Calculated properties

| compound | symmetry | case | theory | remark | result |
|---|---|---|---|---|---|
| ScAl7N8 | #8 | W_i center, ordered phase of the alloy | r²SCAN | the spin is unsure; a lower state may be missing | W local moment for q = -1 (PAW sphere) 0.01 μ_B; W local moment for q = -2 (PAW sphere) 0.48 μ_B |
| the gas-phase dissociative electron attachment e⁻ + S(OiPr)2 → S(OiPr) + OiPr⁻ | - | - | r2SCAN-D4//ωB97X-D3(BJ) | not checked against measurements | Eth (thermochemical, 0 K) 0.89 eV |